- normal Al-O bond in the near-interface region of Al2O3 on GaN(0001), 1.1 Å into the amorphous Al2O3 from interface 2, the N face, (000-1), of GaN against Al2O3, total charge 0, reaction: among the atoms of Al-O + HF, a step that breaks Al-O and O-H and forms Al-O and O-H: HISS + transition-state theory with a kT/h prefactor (remark: one path at one site in one model; a more direct path may be much lower; not checked against measurements) lg(k_f/s⁻¹), ZPE-corrected, at 125 °C -19.0, lg(k_f/s⁻¹), ZPE-corrected, at 400 °C -5.7, zero-point-corrected log10 of the reverse reaction rate in s⁻¹ at 125 °C -13.7, zero-point-corrected log10 of the reverse reaction rate in s⁻¹ at 400 °C -2.6
- Ge dangling bond with mixed back-bonding (two Si, one Ge) near SiO2-covered relaxed Si0.5Ge0.5(001), 0.9 Å into the Si0.5Ge0.5 from interface 1, total charge 0, reaction: Ge-H + H2O → Ge-OH + H2: r2SCAN+rVV10 + transition-state theory with a kT/h prefactor (remark: one path at one site in one model; not checked against measurements) lg(k_f/s⁻¹), ZPE-corrected, at 125 °C -12.4, lg(k_f/s⁻¹), ZPE-corrected, at 400 °C -1.8, zero-point-corrected log10 of the reverse reaction rate in s⁻¹ at 125 °C 3.1, zero-point-corrected log10 of the reverse reaction rate in s⁻¹ at 400 °C 7.4
- a-HfO2/a-SiO2 interface with a nearby oxygen vacancy, 0.6 Å into the amorphous HfO2 from interface 2, total charge 0, reaction: the O vacancy + H2 → 2 H on its cations: r2SCAN + transition-state theory with a kT/h prefactor (remark: one path at one site in one model; not checked against measurements) lg(k_f/s⁻¹), ZPE-corrected, at 125 °C 8.1, lg(k_f/s⁻¹), ZPE-corrected, at 400 °C 10.3, zero-point-corrected log10 of the reverse reaction rate in s⁻¹ at 125 °C -13.4, zero-point-corrected log10 of the reverse reaction rate in s⁻¹ at 400 °C -2.4
- near-interface N dangling bond with three Ga back bonds for SiO2 on polar-oriented Al0.25Ga0.75N, 1.0 Å into the Al0.25Ga0.75N from interface 2, the N face, (000-1), of Al0.25Ga0.75N against SiO2, total charge 0, reaction: N-H + H′2 → N-H′ + HH′: HISS + transition-state theory with a kT/h prefactor (remark: one path at one site in one model; not checked against measurements) lg(k_f/s⁻¹), ZPE-corrected, at 125 °C -33.8, lg(k_f/s⁻¹), ZPE-corrected, at 400 °C -14.5, zero-point-corrected log10 of the reverse reaction rate in s⁻¹ at 125 °C -33.8, zero-point-corrected log10 of the reverse reaction rate in s⁻¹ at 400 °C -14.5
- Ge DB with Ge_2O backbonding near the Al2O3/Ge(001) interface, 0.3 Å into the Ge from interface 2, the lower (001) face of Ge against Al2O3, total charge 0, reaction: Ge-H + H′2 → Ge-H′ + HH′: r2SCAN + transition-state theory with a kT/h prefactor (remark: one path at one site in one model; more than one step, with one saddle converged; not checked against measurements) lg(k_f/s⁻¹), ZPE-corrected, at 125 °C -7.7, lg(k_f/s⁻¹), ZPE-corrected, at 400 °C 0.9, zero-point-corrected log10 of the reverse reaction rate in s⁻¹ at 125 °C -7.7, zero-point-corrected log10 of the reverse reaction rate in s⁻¹ at 400 °C 0.9
- a Ge dangling bond (backed by two Ge and one Si) near the interface of SiO2 on relaxed Si0.25Ge0.75(001), 0.5 Å into the Si0.25Ge0.75 from interface 2, total charge 0, reaction: Ge• + HF → Ge-F + H: HISS + transition-state theory with a kT/h prefactor (remark: one path at one site in one model; the released atom ends up bonded, not free; not checked against measurements) lg(k_f/s⁻¹), ZPE-corrected, at 125 °C -4.0, lg(k_f/s⁻¹), ZPE-corrected, at 400 °C 3.1, zero-point-corrected log10 of the reverse reaction rate in s⁻¹ at 125 °C -7.4, zero-point-corrected log10 of the reverse reaction rate in s⁻¹ at 400 °C 1.1
- As DB [one Al, one Ga, one In back-bonded] near the Al2O3/As-terminated In0.5Ga0.5As(001) interface, 1.0 Å into the In0.5Ga0.5As from interface 2, the lower As-terminated (001) face of In0.5Ga0.5As against Al2O3, total charge 0, reaction: As-H → bare As + H on a nearby anion: HISS + transition-state theory with a kT/h prefactor (remark: one path at one site in one model; may include a change elsewhere in the stack; more than one step, with one saddle converged; not checked against measurements) lg(k_f/s⁻¹), ZPE-corrected, at 125 °C 0.5, lg(k_f/s⁻¹), ZPE-corrected, at 400 °C 5.8, zero-point-corrected log10 of the reverse reaction rate in s⁻¹ at 125 °C 6.3, zero-point-corrected log10 of the reverse reaction rate in s⁻¹ at 400 °C 9.2
- normal Si-O bond close to the Si(001)/SiO2 interface, 0.7 Å into the amorphous SiO2 from interface 1, total charge 0, reaction: Si-O + NH3 → Si-NH2 + H-O: HSE06 + transition-state theory with a kT/h prefactor (remark: one path at one site in one model; the bonds that change differ from those named; not checked against measurements) lg(k_f/s⁻¹), ZPE-corrected, at 125 °C -17.3, lg(k_f/s⁻¹), ZPE-corrected, at 400 °C -4.8, zero-point-corrected log10 of the reverse reaction rate in s⁻¹ at 125 °C 4.0, zero-point-corrected log10 of the reverse reaction rate in s⁻¹ at 400 °C 7.8
- an As dangling bond (backed by two Ga and one As) near the interface of Al2O3 on As-terminated GaAs(001), 1.6 Å into the GaAs from interface 2, the lower As-terminated (001) face of GaAs against Al2O3, total charge 0, reaction: As-H + H′2 → As-H′ + HH′: HISS + transition-state theory with a kT/h prefactor (remark: one path at one site in one model; an end point may not be fully relaxed; more than one step, with one saddle converged; the path dips below its start; not checked against measurements) lg(k_f/s⁻¹), ZPE-corrected, at 125 °C 1.5, lg(k_f/s⁻¹), ZPE-corrected, at 400 °C 6.4
- N dangling bond (backed by three Ga) near the interface of Al2SiO5 on GaN(0001), 1.0 Å into the GaN from interface 2, the N face, (000-1), of GaN against Al2SiO5, total charge 0, reaction: N-H + H′2 → N-H′ + HH′: HISS + transition-state theory with a kT/h prefactor (remark: one path at one site in one model; not checked against measurements) lg(k_f/s⁻¹), ZPE-corrected, at 125 °C -16.6, lg(k_f/s⁻¹), ZPE-corrected, at 400 °C -4.3, zero-point-corrected log10 of the reverse reaction rate in s⁻¹ at 125 °C -16.6, zero-point-corrected log10 of the reverse reaction rate in s⁻¹ at 400 °C -4.3
- silicon dangling bond back-bonded to three silicon atoms near the interface of HfSiO4 with Si(001), 0.6 Å into the Si from interface 1, the upper (001) face of Si against HfSiO4, total charge 0, reaction: Si-H + H2O → Si-OH + H2: HISS + transition-state theory with a kT/h prefactor (remark: one path at one site in one model; not checked against measurements) lg(k_f/s⁻¹), ZPE-corrected, at 125 °C -14.8, lg(k_f/s⁻¹), ZPE-corrected, at 400 °C -3.2, zero-point-corrected log10 of the reverse reaction rate in s⁻¹ at 125 °C -8.1, zero-point-corrected log10 of the reverse reaction rate in s⁻¹ at 400 °C 0.7
- a Ga dangling bond (backed by two Sb and one O) near the interface of Al2O3 on Ga-terminated GaSb(001), 0.2 Å into the GaSb from interface 1, the upper cation-terminated (001) face of GaSb against Al2O3, total charge +1, reaction: Ga-H + H on an anion → bare Ga + H2: HISS + transition-state theory with a kT/h prefactor (remark: one path at one site in one model; the reactants have a lower arrangement; not checked against measurements) lg(k_f/s⁻¹), ZPE-corrected, at 125 °C 8.6, lg(k_f/s⁻¹), ZPE-corrected, at 400 °C 10.6
- O vacancy near the interface of amorphous Al2O3 on monolayer MoS2, 6.2 Å into the amorphous Al2O3 from interface 1, total charge +1, reaction: H in the O vacancy → the vacancy + H on a nearby anion: HISS + transition-state theory with a kT/h prefactor (remark: one path at one site in one model; may include a change elsewhere in the stack; not checked against measurements) lg(k_f/s⁻¹), ZPE-corrected, at 125 °C -29.0, lg(k_f/s⁻¹), ZPE-corrected, at 400 °C -11.6, zero-point-corrected log10 of the reverse reaction rate in s⁻¹ at 125 °C 3.8, zero-point-corrected log10 of the reverse reaction rate in s⁻¹ at 400 °C 7.7
- defect-free O site near the interface of HfO2 on the Si(001) substrate, 0.3 Å into the amorphous HfO2 from interface 1, the upper (001) face of Si against HfO2, total charge +1, reaction: H in a bond of the channel → H on the interface's O: r2SCAN + transition-state theory with a kT/h prefactor (remark: one path at one site in one model; more than one step, with one saddle converged; not checked against measurements) lg(k_f/s⁻¹), ZPE-corrected, at 125 °C -9.4, lg(k_f/s⁻¹), ZPE-corrected, at 400 °C 0.0, zero-point-corrected log10 of the reverse reaction rate in s⁻¹ at 125 °C 1.1, zero-point-corrected log10 of the reverse reaction rate in s⁻¹ at 400 °C 6.2
- silicon dangling bond back-bonded to three silicon atoms near the interface of Al2O3 with Si(001), 0.5 Å into the Si from interface 2, the lower (001) face of Si against Al2O3, total charge 0, reaction: among the atoms of Si-Cl + H2O, a step that breaks Si-Cl, Al-O and O-H and forms Si-O, Al-Cl and O-H: HSE06 + transition-state theory with a kT/h prefactor (remark: one path at one site in one model; a more direct path may be much lower; more than one step, with one saddle converged; not checked against measurements) lg(k_f/s⁻¹), ZPE-corrected, at 125 °C 6.0, lg(k_f/s⁻¹), ZPE-corrected, at 400 °C 9.1
- normal Zr-O bond near the interface of (001) monoclinic ZrO2 on amorphous SiO2, 0.3 Å into the monoclinic ZrO2 from interface 1, total charge 0, reaction: Zr-O + H2 → Zr-H + H-O: RPBE + transition-state theory with a kT/h prefactor (remark: one path at one site in one model; not checked against measurements) lg(k_f/s⁻¹), ZPE-corrected, at 125 °C -8.8, lg(k_f/s⁻¹), ZPE-corrected, at 400 °C 0.3, zero-point-corrected log10 of the reverse reaction rate in s⁻¹ at 125 °C 7.4, zero-point-corrected log10 of the reverse reaction rate in s⁻¹ at 400 °C 9.9
- germanium dangling bond back-bonded to three germanium atoms near the interface of SiO2 with Ge(001), 1.1 Å into the Ge from interface 2, total charge +1, reaction: Ge-H → bare Ge + H in a nearby bond: HISS + transition-state theory with a kT/h prefactor (remark: one path at one site in one model; a carrier stays in the bands, so the reacting atoms have another charge; not checked against measurements) lg(k_f/s⁻¹), ZPE-corrected, at 125 °C -14.9, lg(k_f/s⁻¹), ZPE-corrected, at 400 °C -3.3
- interfacial Ge dangling bond (O₂Ge back-bonds) at the Ge(001)/GeO2 interface, structural model 2, 1.1 Å into the amorphous GeO2 from interface 1, total charge 0, reaction: Ge-H + HF → Ge-F + H2: HISS + transition-state theory with a kT/h prefactor (remark: one path at one site in one model; not checked against measurements) lg(k_f/s⁻¹), ZPE-corrected, at 125 °C -8.4, lg(k_f/s⁻¹), ZPE-corrected, at 400 °C 0.5, zero-point-corrected log10 of the reverse reaction rate in s⁻¹ at 125 °C -4.3, zero-point-corrected log10 of the reverse reaction rate in s⁻¹ at 400 °C 3.0
- N dangling bond (backed by three Ga) near the interface of HfO2 on GaN(0001), 1.2 Å into the GaN from interface 2, the N face, (000-1), of GaN against HfO2, total charge +1, reaction: among the atoms of N-H + H on an anion, a step that breaks N-H and O-H and forms N-H and O-H: HSE06 + transition-state theory with a kT/h prefactor (remark: one path at one site in one model; a more direct path may be much lower; not checked against measurements) lg(k_f/s⁻¹), ZPE-corrected, at 125 °C -3.1, lg(k_f/s⁻¹), ZPE-corrected, at 400 °C 3.7, zero-point-corrected log10 of the reverse reaction rate in s⁻¹ at 125 °C -3.1, zero-point-corrected log10 of the reverse reaction rate in s⁻¹ at 400 °C 3.7
- a Si dangling bond (backed by three C) near the interface of SiO2 on the polar faces of 4H-SiC, 0.8 Å into the 4H-SiC from interface 1, the Si face, (0001), of 4H-SiC against SiO2, total charge 0, reaction: Si-H + H′2 → Si-H′ + HH′: RPBE + transition-state theory with a kT/h prefactor (remark: one path at one site in one model; an end point may not be fully relaxed; the reactants have a lower arrangement; the same calculation in HSE06 missed its lab check) lg(k_f/s⁻¹), ZPE-corrected, at 125 °C -18.5, lg(k_f/s⁻¹), ZPE-corrected, at 400 °C -5.4
- near-interfacial Si DB (back bonds to 2 O and 1 Si) in the SiO2/Si0.75Ge0.25(110) structure with Si0.75Ge0.25 constrained in-plane to the Si lattice, 1.4 Å into the amorphous SiO2 from interface 1, total charge 0, reaction: Si-H + HCl → Si-Cl + H2: HISS + transition-state theory with a kT/h prefactor (remark: one path at one site in one model; not checked against measurements) lg(k_f/s⁻¹), ZPE-corrected, at 125 °C -4.9, lg(k_f/s⁻¹), ZPE-corrected, at 400 °C 2.6
- a Ga dangling bond (backed by three N) near the interface of SiO2 on the polar faces of GaN, 0.7 Å into the GaN from interface 1, the Ga face, (0001), of GaN against SiO2, total charge 0, reaction: Ga-Cl + H2O → Ga-OH + HCl: HISS + transition-state theory with a kT/h prefactor (remark: one path at one site in one model; not checked against measurements) lg(k_f/s⁻¹), ZPE-corrected, at 125 °C -11.5, lg(k_f/s⁻¹), ZPE-corrected, at 400 °C -1.3, zero-point-corrected log10 of the reverse reaction rate in s⁻¹ at 125 °C 8.8, zero-point-corrected log10 of the reverse reaction rate in s⁻¹ at 400 °C 10.7
- a-Al2O3/a-InGa3Zn2O8 interface with a nearby oxygen vacancy, 2.3 Å into the amorphous InGa3Zn2O8 from interface 2, total charge 0, reaction: the O vacancy + H2 → 2 H on its cations: r2SCAN + transition-state theory with a kT/h prefactor (remark: one path at one site in one model; only one step of a longer route, starting from an intermediate; not checked against measurements) lg(k_f/s⁻¹), ZPE-corrected, at 125 °C 8.1, lg(k_f/s⁻¹), ZPE-corrected, at 400 °C 10.3, zero-point-corrected log10 of the reverse reaction rate in s⁻¹ at 125 °C -4.1, zero-point-corrected log10 of the reverse reaction rate in s⁻¹ at 400 °C 3.1
- Si dangling-bond defect of the N_2O≡Si type near the interface of Si4O5N2 on Si(001), 1.9 Å into the amorphous Si4O5N2 from interface 1, total charge 0, reaction: Si• + H2S → Si-SH + H: LC-ωPBE + transition-state theory with a kT/h prefactor (remark: one path at one site in one model; not checked against measurements) lg(k_f/s⁻¹), ZPE-corrected, at 125 °C 6.8, lg(k_f/s⁻¹), ZPE-corrected, at 400 °C 9.5